Calculated properties

crystal  space group  functional  MAE per unit volume [MJ/m³]  magnetic anisotropy energy (MAE) [meV per magnetic atom]
tetragonal Co2RuIr9  P4/mmm  r2SCAN + spin-orbit coupling  0.75  0.39
triclinic C14H28MnN6O4S2  P-1  r2SCAN + spin-orbit coupling  0.0013  0.0042